Sn₃Pd₁₂Y (space group P4/mmm)
functional: r2SCAN
ρλ along the worst axis: 78.9 ×10⁻¹⁶ Ω m²